DFT results

Formula; Space group; Theory; Remark; Result
Ga5 Ir1 La1; P4/mmm; LAK; doubtful: it includes the strain energy of another functional's geometry; formation energy per atom -0.59 eV/atom
Co1 Pd3; P4/nmm; DFT (PBEsol); -; bulk modulus B 209 GPa